DFT results

According to r²SCAN, tetragonal Ti2N2F (I4/mmm) has a size of the N NMR quadrupolar coupling C_Q of 0.047 MHz, a highest nuclear quadrupole resonance frequency of nitrogen of 0.035 MHz, an EFG V_zz (F) of 8.19 ×10²¹ V/m² and a η of the EFG at F of 0.00.
At the r²SCAN level, orthorhombic CaPd2Al (Pmmn) shows a size of the Pd NMR quadrupolar coupling C_Q of 128 MHz, a highest nuclear quadrupole resonance frequency of palladium of 36.2 MHz, an EFG V_zz (Al) of 2.63 ×10²¹ V/m², a η of the EFG at Al of 0.29, a size of the Al NMR quadrupolar coupling C_Q of 9.33 MHz and a highest nuclear quadrupole resonance frequency of aluminum of 2.75 MHz.